Simulation summary

formula  space group  case  functional  remark  result  expt.
Lu4Pd3PtSi4  C2  -  PET-MAD-S 1.6 (machine-learned potential)  -  polycrystalline transverse sound velocity 1.911 km/s; Debye temperature from elastic wave velocities 240.3 K  -
TiV5Pd3  Fmm2  -  MACE-MPA-0 (machine-learned potential)  doubtful: it relaxed to a cell whose proportions differ from the given one's by over 8%  volume 14.5 Å3/atom  -
Ta2Sn4Pt2PSe15  Cm  dopants on nearby sites  hybrid DFT (HSE06)  -  mean density of states in a window of roughly ±0.4 eV centred on EF 0.222 states/eV per atom  -
SrMg4  I4/m  (110)-oriented surface, slab thickness = 10.2 Å  hybrid DFT (HSE06)  -  mean density of states in a window of roughly ±0.2 eV centred on EF 0.660 states/eV per atom  -
BaIr2Sn2  I4/mmm  (100)-oriented surface, slab thickness = 4.4 Å  DFT (PBEsol)  -  specific surface energy 0.93 J/m2  -
Mg2Sn2GeO8  C2  -  hybrid DFT (HSE06)  -  calculated VBM–CBM gap 4.41 eV  -
Ce2Ni2Sn  Immm  (001)-oriented surface, slab thickness = 3.9 Å  DFT (r2SCAN)  doubtful: it includes the strain energy of another functional's geometry  specific surface energy 1.17 J/m2  -
Hf5Se4  I4/m  (110)-oriented surface, slab thickness = 14.6 Å  hybrid DFT (HSE06)  -  calculated VBM–CBM gap 0.00 eV  -
NbAu2Zn3  P4/mmm  neutral N interstitial defect (N_{i}), 24-atom simulation cell, with respect to the elemental phases  DFT (PBEsol)  -  formation energy E_f -0.68 eV  -
Mg3Pd  P6_3/mmc  (11-20)-oriented surface, slab thickness = 11.5 Å  EAM (force field)  -  specific surface energy 0.47 J/m2  -
Sc3Pd2Zn  P4/mmm  (110)-oriented surface, slab thickness = 4.7 Å  hybrid DFT (HSE06)  -  calculated VBM–CBM gap 0.00 eV  -
NiAs-type CoSb  P63/mmc  (11-20) surface, 7.6 Å film  HISS  -  work function 5.15 eV  -
ZrTa2Ir2Ga2  R-3m  (10-11)-oriented surface, slab thickness = 7.4 Å  DFT (r2SCAN)  -  mean density of states in a window of roughly ±0.2 eV centred on EF 0.648 states/eV per atom  -
Ti3CrTe8  R-3m  neutral O interstitial defect (O_{i}), simulation box of 24 atoms  rVV10  -  mean density of states in a window of roughly ±0.4 eV centred on EF 0.504 states/eV per atom; spin polarisation in the vicinity of the Fermi level 10.39 %; cell spin magnetic moment 5.61 μB; maximum local spin moment 2.772 μB  -
ZrSnPtSe5S  Cm  -  MS1  -  hole effective mass (harmonic mean over directions) 0.455 m_0  -
V4W5  I4/mmm  Ti at the vanadium position (Ti_{V}), dopant: Ti, 25%  r2SCAN+SOC  -  mean density of states in a window of roughly ±0.4 eV centred on EF 0.879 states/eV per atom  -
In5Ga3Te4Se4  P3m1  As at the Se position (As_{Se}) (site 2 of 4), 1 of 12 replaced  PET-OMat-S (machine-learned potential)  doubtful: it includes the strain energy of another functional's geometry  substitution energy 1.07 eV  -
WO3  P4/nmm  -  DFT-LDA  -  calculated VBM–CBM gap 0.53 eV  WO3 (P21/c): band gap = 2.7 eV
Sc2BiSbTe6  Cm  two-dimensional (2D) nanosheet, N = 2 layers  HSEsol  -  calculated Eg (direct) 1.449 eV  -
TaWSe3Te  Imm2  -  r2SCAN+SOC  -  mean density of states in a window of roughly ±0.4 eV centred on EF 0.384 states/eV per atom  -
IrRhNiAl3  P3m1  Hg at the Al position (Hg_{Al}) (next to 3 Ir, 2 Ni and 3 Rh), 1 of 18 replaced  mBEEF  doubtful: it includes the strain energy of another functional's geometry  substitution energy 3.54 eV  -
InGa2AlAs4  P-42m  Pb substituting for In, 1 in 4  DFT (PBEsol)  -  substitution energy 1.42 eV  -
Sc4SbTe3  I4/mmm  neutral Sc interstitial (Sc_{i}), 32-atom simulation cell, with respect to the elemental phases  r2SCAN-L  doubtful: it includes the strain energy of another functional's geometry  formation energy E_f 3.99 eV  -
HfWO4  I4_1md  (110)-oriented surface, slab thickness = 9.6 Å  r2SCAN+D3(BJ)-ATM  -  electron affinity 4.26 eV  -